First-principles data

Task: estimate the DFT (r2SCAN) result for a (0001)-oriented Ni6NbHf surface (P-6m2, hexagonal) (remark: on the HfNi3 side of (0001), with the saddle 0.62 eV below the gas).
Answer: r2SCAN H2O(g) dissociative chemisorption barrier 0.00 eV

Task: estimate the DFT (r2SCAN) result for a (010)-oriented CrB-type manganese monoboride surface (remark: on (010), O next to Mn, H to B and Mn).
Answer: r2SCAN H2O(g) dissociative chemisorption barrier 0.41 eV, r2SCAN E_act for H2O_ads dissociation 0.84 eV and TS energy for H2O bond scission calculated with the r2SCAN meta-GGA 0.413 eV